Q: What does r²SCAN+rVV10 give for a surface In atom (bonded to 5 O, and to O of the adsorbate; 1.2 Å below the adsorbate-free surface's top heavy atom; one of 2 alike) beside reacted acetic acid (split into C2H3O2 (on In) and H (on O)) on In2O3(111) (bixbyite, clean surface) (coverage 0.56 per nm²) (remark: other products may be lower)?
A: The minimum bond distance r_min(In–O) is 2.13 Å, the longest In–O bond length is 2.25 Å and the distance from surface In to the bonded O atom of the adsorbate is 2.21 Å.